{"formula": "atomic H adsorbed on amorphous SiO2 with 4.1 Si-CH3 per nm²", "case": "coverage 0.69 per nm²", "xc": "rev-vdW-DF2//r2SCAN+rVV10", "remark": "not checked against measurements; one small patch, and a learned potential made the glass; at best metastable, as a reacted form is lower in r2SCAN+rVV10", "Ead (negative values indicate attraction to the surface) [eV]": -0.08, "adsorption energy using one-half the total energy of free H₂ as the zero [eV]": 2.35}